{"formula": "In6NP5", "sg": "Pmm2", "case": "Fe substituting for In (site 4 of 4), 1 in 12", "xc": "HSE", "calculated widest gap near the Fermi level [eV]": 0.278, "calculated gap between filled and empty levels [eV]": 0.278, "net spin moment of the cell [μB]": 5, "largest spin moment on one atom [μB]": 3.743}